DFT results

Q: What does DFT (PBEsol) give for ordered BaSe0.5S2.5 [C2, No. 5] (remark: doubtful: the cell and its end members may not have kept one structure)?
A: The energy of mixing from BaS3 and BaSe3 in the Aea2 structure is -3.933 meV/atom.